First-principles data

GGA-PBEsol predicts that the BaAl2Te4(101) surface in P4/nbm (10.5 Å thick film) (remark: doubtful: the cells may differ in a second way, such as a distortion that only some of them made, so their differences needn't come from the stated change) has an E_vac − E_CBM of 3.7 eV.
HSE gives the sodium zinc arsenate(100) surface in I-4 (5.1 Å thick film) an E_vac − E_CBM of 2.3 eV.
LDA predicts that the LiMgBN2(100) surface in I-4m2 (7.6 Å thick film) has an E_vac − E_CBM of 2.6 eV.
TM gives a film, in (100) orientation, of InAl2P2As (≈8-Å-thick layer with the outermost As substituted by Sb, indices in the ordered crystal's lattice basis) an E_vac − E_CBM of 4.2 eV.
r²SCAN predicts that the (001) surface of sellaite (magnesium difluoride) (13.8 Å thick film) has an E_vac − E_CBM of 1.2 eV.
rVV10 predicts that a sheet of InSb3S2Te4 in P1 (2 layers) has an E_vac − E_CBM of 5.1 eV.
rSCAN predicts that the cubic dimagnesium germanide(110) surface (6.7 Å thick film) has an E_vac − E_CBM of 4.2 eV.
r²SCAN gives the GaAlSb2(110) surface in I-42d (8.7 Å thick film) an E_vac − E_CBM of 4.0 eV.
LDA predicts that the β-strontium carbodiimide(10-10) surface in R-3m (6.8 Å thick film) has an E_vac − E_CBM of 3.5 eV.
HSEsol gives the monoclinic zinc molybdenum oxide(001) surface (4.9 Å thick film) an E_vac − E_CBM of 4.1 eV.
PBEsol+D3(BJ)-ATM gives the (010) surface of KNa2P in Pmmn (12.8 Å film) an E_vac − E_CBM of 2.1 eV.
GGA-PBEsol gives the Al2PN(010) surface in Cm (5.2 Å thick film) an E_vac − E_CBM of 3.8 eV.
r2SCAN+rVV10 gives a sheet of Mn2CoO6 an E_vac − E_CBM of 7.6 eV.
r²SCAN gives a 2D slab of Sn2Pt2SSe7 in Cm (layer number N = 1) (remark: doubtful) an E_vac − E_CBM of 4.8 eV.
BEEF-vdW gives the (100) surface of MgZnO2 in Pna21 (11.3 Å film) an E_vac − E_CBM of 3.8 eV.
r²SCAN predicts that the (110) surface of Tl5BiSe4 in C2/m (8.3 Å film) has an E_vac − E_CBM of 3.0 eV.
LDA predicts that the CaSn2Te3(10-10) surface in P-3m1 (15.4 Å thick film) has an E_vac − E_CBM of 4.3 eV.
r²SCAN predicts that the MgVO3(110) surface in Cmcm (14.0 Å thick film) has an E_vac − E_CBM of 3.1 eV.
TASK gives the InBiSe2(10-10) surface in R-3m (11.0 Å thick film) an E_vac − E_CBM of 3.5 eV.
r²SCAN predicts that the (0001) surface of EuOF in R-3m (12.8 Å film) has an E_vac − E_CBM of 5.7 eV.
TM predicts that the dialuminum trisulfide(100) surface in C2/m (7.4 Å thick film) has an E_vac − E_CBM of 4.4 eV.
rVV10 predicts that a sheet of Al3B5N5P3 in Cm (2 layers) (remark: doubtful: the cell may not be fully relaxed) has an E_vac − E_CBM of 4.1 eV.
r2SCAN+rVV10 gives the (100) surface of Ga5As2Sb3 in I-4m2 (4.2 Å film) an E_vac − E_CBM of 3.9 eV.
r2SCAN+rVV10 gives the (100) surface of Pb3SnSe4 in I4/mmm (6.1 Å film) an E_vac − E_CBM of 2.9 eV.